First-principles data

[rev-vdW-DF2//r2SCAN+rVV10] (110) NiF2, reaction Ni* + 2 F* + Zn(C2H5)2(g) → Ni vacancy + NiF(C2H5)(g) + ZnF(C2H5)(g) at a top Ni atom (originally bonded to 5 F), A = 1.20 nm² per surface cell (remark: r2SCAN+rVV10 missed its lab check on which materials etch; another spin state is close in energy): overall reaction energy per removed atom = 3.40 eV
[HSE06-D3(BJ)//r2SCAN+rVV10] amorphous ZrF4, reaction Zr* + 4 F* + 2 Zn(C2H5)2(g) → Zr vacancy + ZrF2(C2H5)2(g) + 2 ZnF(C2H5)(g) at a top Zr atom (originally bonded to 6 F), A = 1.39 nm² per surface cell (remark: r2SCAN+rVV10 missed its lab check on which materials etch; one site of one small amorphous model): overall reaction energy per removed atom = 5.09 eV
[r2SCAN+rVV10] bulk solid CuCl (F-43m), etch reaction CuCl(s) + THF(g) → CuCl(THF)(g): overall reaction energy per removed atom = 1.00 eV
[rev-vdW-DF2//r2SCAN+rVV10] GaF3(01-12) at its fivefold site, reaction Ga* + 3 F* + 2 SiH4(g) → Ga vacancy + GaH2F(g) + 2 SiH3F(g) at a top Ga atom (originally bonded to 5 F), 2.01 nm² cell (remark: r2SCAN+rVV10 missed its lab check on which materials etch): overall reaction energy per removed atom = 2.48 eV
[RPBE//r2SCAN+rVV10] SnF4(001), reaction Sn* + 4 F* + 2 H(Me2amd)(g) → Sn vacancy + SnF2(Me2amd)2(g) + 2 HF(g) (Me2amd = N,N'-dimethylacetamidinate) at a top Sn atom (originally bonded to 6 F), 1.65 nm² cell (remark: r2SCAN+rVV10 missed its lab check on which materials etch): overall reaction energy per removed atom = 1.28 eV
[rev-vdW-DF2//r2SCAN+rVV10] bulk solid PdCl2 (Pnnm), etch reaction PdCl2(s) + H2O(g) → PdCl(OH)(g) + HCl(g) (remark: only r2SCAN+rVV10 has a lab check's verdict; another spin state is close in energy): overall reaction energy per removed atom = 3.48 eV
[ωB97M-V//r2SCAN+rVV10] ScF3(100) at its fivefold site, reaction Sc* + 3 F* + 3 CH3SH(g) → Sc vacancy + Sc(SCH3)3(g) + 3 HF(g) at a top Sc atom (originally bonded to 5 F), A = 1.62 nm² per surface cell (remark: r2SCAN+rVV10 missed its lab check on which materials etch; includes a rearrangement of the surface; the vacancy's form may be peculiar to r2SCAN+rVV10): overall reaction energy per removed atom = 8.40 eV
[r2SCAN+rVV10] F-covered monoclinic ZrO2(-111), 18.0 F atoms/nm², reaction Zr* + 4 F* + 4 CF3COOH(g) → Zr vacancy + Zr(CF3COO)4(g) + 4 HF(g) at a top Zr atom (originally bonded to 6 F; already out on the surface, 6.4 Å from its lattice site), reconstructed surface, 1.33 nm² cell (remark: this method missed its lab check on which materials etch; the surface has many rebuilt forms, and lower ones may exist; the surface is metastable, as it has a lower form): overall reaction energy per removed atom = 3.28 eV
[rev-vdW-DF2//r2SCAN+rVV10] 6-coordinate surface site on α-AlF3(01-12), reaction Al* + 3 F* + 2 Al(CH3)3(g) → Al vacancy + 3 AlF(CH3)2(g) at a top Al atom (originally bonded to 6 F), A = 1.92 nm² per surface cell (remark: r2SCAN+rVV10 missed its lab check on which materials etch): overall reaction energy per removed atom = 4.24 eV
[ωB97M-V//r2SCAN+rVV10] (10-10) LaCl3, reaction La* + 3 Cl* + 2 CH3OH(g) → La vacancy + LaCl(OCH3)2(g) + 2 HCl(g) at a top La atom (originally bonded to 8 Cl), A = 1.96 nm² per surface cell (remark: r2SCAN+rVV10 missed its lab check on which materials etch): overall reaction energy per removed atom = 6.47 eV
[rev-vdW-DF2//r2SCAN+rVV10] bulk solid PbF2 (Fm-3m), etch reaction PbF2(s) + H(Me2amd)(g) → PbF(Me2amd)(g) + HF(g) (Me2amd = N,N'-dimethylacetamidinate) (remark: only r2SCAN+rVV10 has a lab check's verdict): overall reaction energy per removed atom = 2.39 eV
[HSE06-D3(BJ)//r2SCAN+rVV10] anatase TiO2(101) covered with 10.3 F per nm², reaction Ti* + 4 F* + 3 H(Me2amd)(g) → Ti vacancy + TiF(Me2amd)3(g) + 3 HF(g) (Me2amd = N,N'-dimethylacetamidinate) at a top Ti atom (originally bonded to 4 O and 2 F), A = 1.16 nm² per surface cell (remark: r2SCAN+rVV10 missed its lab check on which materials etch): overall reaction energy per removed atom = 5.36 eV
[ωB97M-V//r2SCAN+rVV10] (-111) face of β-ZrF4, reaction Zr* + 4 F* + 4 Zn(C2H5)2(g) → Zr vacancy + Zr(C2H5)4(g) + 4 ZnF(C2H5)(g) at a top Zr atom (originally bonded to 6 F), A = 1.80 nm² per surface cell (remark: r2SCAN+rVV10 missed its lab check on which materials etch): overall reaction energy per removed atom = 7.88 eV
[rev-vdW-DF2//r2SCAN+rVV10] δ-ZnCl2(100), reaction Zn* + 2 Cl* + 2 SMe2(g) → Zn vacancy + ZnCl2(SMe2)2(g) at a top Zn atom (originally bonded to 4 Cl), 1.82 nm² cell (remark: not checked against measurements): overall reaction energy per removed atom = 0.73 eV